At the GGA-PBEsol level, a neutral titanium-site vacancy in rutile titania in P4₂/mnm, no. 136 (24-atom cell, O-rich) (remark: doubtful: it includes the strain energy of another functional's geometry) shows a formation energy of 5.11 eV.

At the DFT-LDA level, a neutral germanium-site vacancy in SiGe in C2/c, no. 15 (32-atom cell) shows a density of states within about 0.4 eV of the Fermi level of 0.208 states/eV per atom.